Q: What does r²SCAN+rVV10//rev-vdW-DF2 give for HCO on Ir(111) at an initial Cp coverage of 1.9 nm⁻² (supercell area of 1.61 nm²) (remark: the same calculation in rev-vdW-DF2 missed its lab check on clean surfaces; the layer has a lower arrangement that the search missed)?
A: The ΔE_f (vs. CH4(g), H2O(g), H2(g)) is 1.31 eV.

Q: What does hybrid DFT (HSE06) give for a V_Si defect in the near-interface region of SiO2-on-Si0.5Ge0.5(001) with Si0.5Ge0.5 pseudomorphically strained to Si (interface 1, 4.9 Å into the Si0.5Ge0.5 layer, first shell 2 Ge + 2 Si, E_F at the VBM (Si0.5Ge0.5), μ_Si from elemental Si) (remark: one site in one model; a nearby site is lower; a lower state of another sort isn't counted; not checked against measurements)?
A: The ΔE_f, charge state -1 is 3.45 eV and the ΔE_f, charge state -2 is 3.91 eV.

Task: estimate the hybrid DFT (HSE06) result for oxygen interstitial close to the amorphous La2O3/amorphous SiO2 interface (3.2 Å into amorphous La2O3 from interface 1, bonded to 4 La + 1 O at charge +2 and to 4 La at charge -2, E_F at the VBM of amorphous La2O3, vs O2 molecules) (remark: one site in one model; includes a wider rearrangement of the stack; the defect moves or rebonds away from this site; not converged with the cell's size; its depth differs with its charge; not checked against measurements).
Answer: ΔE_f, charge state -2 3.02 eV

Q: What does DFT (r2SCAN) give for In on Al's site near the interface of Al2O3 on As-terminated In0.5Ga0.5As(001) (5.1 Å into the amorphous Al2O3 from interface 1, the upper As-terminated (001) face of In0.5Ga0.5As against Al2O3, at a site bonded to 5 O, Fermi level at the VBM of In0.5Ga0.5As, against tetragonal In and fcc Al) (remark: one site in one model; not converged with the cell's size; not checked against measurements)?
A: The ΔE_f, charge state 0 is 4.11 eV.

Task: estimate the DFT (r2SCAN) result for interstitial O in amorphous Ga-Zn oxide (Ga:Zn = 1:5) (at a site where it rests at charge 0 as a peroxide ion, with O bonded to Zn at 2.02 Å, Zn at 2.03 Å, Zn at 2.10 Å, and O bonded to Zn at 1.96 Å, Zn at 2.16 Å, Fermi level at the conduction band minimum, against ½O2) (remark: a learned potential made the glass; not checked against measurements, and a related check on crystals missed; one site in one model; a lower form exists; includes a lasting rearrangement of the glass).
Answer: ΔE_f (charge -2) -1.20 eV

Task: estimate the r²SCAN+rVV10//rev-vdW-DF2 result for Al(C2H5)2Cp adsorbed on Al/Cu-terminated θ-CuAl2(101) (remark: the same calculation in rev-vdW-DF2 missed its lab check).
Answer: formation energy (against Al(C2H5)2Cp(g)) -1.56 eV and formation energy E_f with respect to solid aluminum and gaseous CH4 and H2 8.11 eV

Task: estimate the rev-vdW-DF2 result for CH3C(CH3)NCCH2 on (010)-oriented NiSi with a mixed Ni/Si terminating layer (crystal axes chosen so that b < a < c) (remark: this method missed its lab check).
Answer: ΔE_f (vs. CH4(g), NH3(g), H2(g)) 3.86 eV

Task: estimate the optB88-vdW//rev-vdW-DF2 result for CH3N(CH2)CH3 on the mixed aluminum/ruthenium-terminated RuAl (110) surface (remark: the same calculation in rev-vdW-DF2 missed its lab check).
Answer: ΔE_f (vs. CH4(g), NH3(g), H2(g)) 1.97 eV

Q: What does RPBE//rev-vdW-DF2 give for CH2CNCCH2 on the mixed cobalt/silicon-terminated CoSi2 (110) surface (remark: the same calculation in rev-vdW-DF2 missed its lab check)?
A: The ΔE_f (vs. CH4(g), NH3(g), H2(g)) is 6.25 eV.

Q: What does DFT (r2SCAN) give for near-interface H interstitial in GeO2/Ge(111) (6.2 Å into the Ge from interface 1, bonded to 2 Ge at charge +1 and to 1 Ge at charge -1, E_F at the Ge VBM, vs. H2 molecules) (remark: one site in one model; not checked against measurements)?
A: The ΔE_f, charge state +1 is 1.34 eV, the ΔE_f, charge state 0 is 1.61 eV and the ΔE_f, charge state -1 is 1.65 eV.

Q: What does optB88-vdW//rev-vdW-DF2 give for CH3CH2CH2CH2 adsorbed on Rh(100) (remark: the same calculation in rev-vdW-DF2 missed its lab check)?
A: The formation energy relative to CH4(g) and H2(g) is 1.84 eV.

Q: What does hybrid DFT (HSE06) give for near-interface O interstitial in Si2N2O/Si(001) (8.2 Å into the Si from interface 1, bonded to 2 Si at charge 0, Fermi level at the VBM of Si, against O2 molecules) (remark: one site in one model; not checked against measurements)?
A: The ΔE_f, charge state 0 is -2.68 eV.

Task: estimate the hybrid DFT (HSE06) result for interstitial H near the SiO2/Al0.25Ga0.75N interfaces on both polar faces (3.6 Å into the amorphous SiO2 from interface 1, the metal face, (0001), of Al0.25Ga0.75N against SiO2, bonded to 1 O at charge +1, bonded to 1 Si at charge -1, Fermi level at the VBM of Al0.25Ga0.75N, against H2 molecules) (remark: one site in one model; its depth differs with its charge; not checked against measurements).
Answer: ΔE_f, charge state +1 -2.28 eV

Task: estimate the HISS result for C on Si's site near the interface of SiO2 on the polar faces of 4H-SiC (2.1 Å into the amorphous SiO2 from interface 1, the Si face, (0001), of 4H-SiC against SiO2, at a site bonded to 4 O, Fermi level at the VBM of 4H-SiC, against graphite and Si) (remark: one site in one model; includes a wider rearrangement of the stack; not checked against measurements).
Answer: ΔE_f, charge state 0 7.03 eV

Q: What does r²SCAN+rVV10//rev-vdW-DF2 give for Al(CH3)2/Al3Ti(110) (Al-terminated, Al precoverage 17.1 nm⁻²) (supercell area of 1.4 nm²) (remark: the same calculation in rev-vdW-DF2 missed its lab check on clean surfaces)?
A: The formation energy E_f with respect to solid aluminum and gaseous CH4 and H2 is 0.77 eV.

Task: estimate the rev-vdW-DF2 result for OOH on C2H5-precovered Ru(0001) (5.9 C2H5/nm²) (supercell area of 1.02 nm²) (remark: this method missed its lab check on clean surfaces; an adsorbed state may be short-lived).
Answer: formation energy relative to H2O(g) and H2(g) 3.34 eV

Task: estimate the RPBE//rev-vdW-DF2 result for CN on Al/Co-terminated CoAl(110) in the presence of preadsorbed AlCl (6.6 × 10¹⁴ cm⁻²) (supercell area of 0.91 nm²) (remark: the same calculation in rev-vdW-DF2 missed its lab check on clean surfaces; an adsorbed state may be short-lived).
Answer: ΔE_f (vs. CH4(g), NH3(g), H2(g)) 2.55 eV and ΔΔE_ads vs. clean surface (positive = weaker binding) 0.32 eV

Q: What does rev-vdW-DF2 give for SiH2I adsorbed on Si-terminated IrSi(011) (axes b < a < c) precovered with 4.4 PF3 per nm² (supercell area of 1.57 nm²) (remark: this method missed its lab check on clean surfaces; an adsorbed state may be short-lived)?
A: The ΔE_f (vs. SiH4(g), HI(g), H2(g)) is -0.90 eV and the ΔΔE_ads vs. clean surface (positive = weaker binding) is 1.68 eV.

Q: What does rev-vdW-DF2 give for AlH(CH3) adsorbed on Al/Ni-terminated NiAl(110) precovered with 3.7 (Cp) per nm² (1.64 nm² cell) (remark: this method missed its lab check on clean surfaces)?
A: The E_f relative to Al(s) and CH4(g) is 0.06 eV.

Q: What does HISS give for the Mo_Al defect near the amorphous Al2O3/1L MoS2 interface (2.0 Å into the amorphous Al2O3 from interface 1, at a site bonded to 4 O, Fermi level at the VBM of monolayer MoS2, against bcc Mo and fcc Al) (remark: one site in one model; not converged with the cell's size; a hybrid's energy for a metal is a doubtful reference; not checked against measurements)?
A: The ΔE_f, charge state +1 is 1.81 eV.

Q: What does HISS give for interstitial O in amorphous In-Ga-Zn oxide (In:Ga:Zn = 5:1:3) (at a site where it rests at charge 0 as a peroxide ion, with O bonded to Zn at 2.03 Å, In at 2.18 Å, In at 2.65 Å, and O bonded to In at 2.10 Å, In at 2.16 Å, Fermi level at the conduction band minimum, against ½O2) (remark: a learned potential made the glass; not checked against measurements, and a related check on crystals missed; one site in one model)?
A: The ΔE_f (charge -2) is -1.31 eV.

Task: estimate the RPBE//rev-vdW-DF2 result for atomic Si adsorbed on Si-terminated Mo3Si(110) precovered with 8.9 Si per nm² (1.35 nm² cell) (remark: the same calculation in rev-vdW-DF2 missed its lab check on clean surfaces).
Answer: formation energy relative to SiH4(g) and H2(g) -0.03 eV and ΔΔE_ads vs. clean surface (positive = weaker binding) 0.27 eV

Task: estimate the DFT (r2SCAN) result for indium interstitial close to the amorphous HfO2/amorphous InGaZn4O7 interface (2.7 Å into the amorphous HfO2 from interface 1, bonded to 5 O at charge +3, bonded to 2 Hf + 3 O at charge +1, Fermi level at the VBM of amorphous InGaZn4O7, against tetragonal In) (remark: one site in one model; not checked against measurements).
Answer: ΔE_f, charge state +1 -0.67 eV

Q: What does hybrid DFT (HSE06) give for an O vacancy near the interface of SiO2 on relaxed Si0.25Ge0.75(001) (in a-SiO2, 4.4 Å from interface 2, site bonded to 2 Si, E_F at the Si0.25Ge0.75 VBM, referenced to molecular O2) (remark: one site in one model; not checked against measurements)?
A: The ΔE_f, charge state 0 is 5.21 eV.

Q: What does hybrid DFT (HSE06) give for interstitial O near the interface of amorphous Al2O3 on β-Ga2O3(-201) (0.7 Å into the β-Ga2O3 from interface 1, bonded to 1 Al + 1 Ga + 1 O at charge +1, bonded to 3 Al at charge -2, Fermi level at the VBM of β-Ga2O3, against O2 molecules) (remark: one site in one model; not checked against measurements)?
A: The ΔE_f, charge state +1 is 0.62 eV and the ΔE_f, charge state 0 is 1.90 eV.

Q: What does rev-vdW-DF2 give for SiH3SiHSiH3 on Si-terminated tetragonal WSi2(112) in the presence of preadsorbed bromine (6.4 × 10¹⁴ atoms/cm²) (supercell area of 1.24 nm²) (remark: this method missed its lab check on clean surfaces; the surface itself rearranges; the layer rearranges into a higher form than its reference, and a lower one may exist; the layer has a lower arrangement that the search missed)?
A: The formation energy relative to SiH4(g) and H2(g) is -0.37 eV and the ΔΔE_ads vs. clean surface (positive = weaker binding) is 0.76 eV.

Task: estimate the RPBE//rev-vdW-DF2 result for CH2 adsorbed on Si-terminated TaSi2(10-12) precovered with 7.9 CH3 per nm² (1.53 nm² cell) (remark: the same calculation in rev-vdW-DF2 missed its lab check on clean surfaces; the surface itself rearranges; an adsorbed state may be short-lived; the layer has a lower arrangement that the search missed).
Answer: formation energy relative to CH4(g) and H2(g) 1.34 eV and ΔΔE_ads vs. clean surface (positive = weaker binding) 0.30 eV

Q: What does optB88-vdW//rev-vdW-DF2 give for SiH2CH3 adsorbed on Ru/Si-terminated CsCl-type RuSi(110) precovered with 2.1 tmm per nm² (0.97 nm² cell, tmm: trimethylenemethane) (remark: the same calculation in rev-vdW-DF2 missed its lab check on clean surfaces)?
A: The ΔE_f (vs. CH4(g), SiH4(g), H2(g)) is -1.01 eV and the ΔΔE_ads vs. clean surface (positive = weaker binding) is 0.03 eV.

Q: What does DFT (r2SCAN) give for Pt on Si's site near the interface of pseudomorphic Si0.75Ge0.25 on Si(001) (1.9 Å into the Si from interface 1, at a site bonded to 4 Si, Fermi level at the VBM of Si0.75Ge0.25, against fcc Pt and Si) (remark: one site in one model; not checked against measurements)?
A: The ΔE_f, charge state +2 is 0.55 eV, the ΔE_f, charge state +1 is 0.33 eV, the ΔE_f, charge state 0 is 0.29 eV, the ΔE_f, charge state -1 is 0.73 eV and the ΔE_f, charge state -2 is 1.46 eV.

Task: estimate the DFT (r2SCAN) result for V_In near the Al2O3/In-terminated InP(001) interface (0.2 Å into the InP from interface 1, the upper cation-terminated (001) face of InP against Al2O3, at a site bonded to 3 O + 2 P, Fermi level at the VBM of InP, against tetragonal In) (remark: one site in one model; the defect moves or rebonds away from this site; includes a wider rearrangement of the stack; not checked against measurements).
Answer: ΔE_f, charge state +1 2.04 eV

Task: estimate the optB88-vdW//rev-vdW-DF2 result for adsorbed CCCC on Sc–Si-terminated ScSi(010) (lattice constants ordered c < a < b) (remark: the same calculation in rev-vdW-DF2 missed its lab check).
Answer: formation energy relative to CH4(g) and H2(g) 6.47 eV

Task: estimate the DD-PBE0 result for Cl_i defect in amorphous In-Ga-Zn oxide, cation ratio In:Ga:Zn = 1:4:1 (at a site where it relaxes in charge state -1 to a chloride ion with one Cl–Zn bond of 2.43 Å and two Cl–In bonds of 2.83 and 3.00 Å, Fermi level at the CBM, relative to ½Cl2) (remark: a learned potential made the glass; not checked against measurements; one site in one model).
Answer: ΔE_f (charge -1) -1.14 eV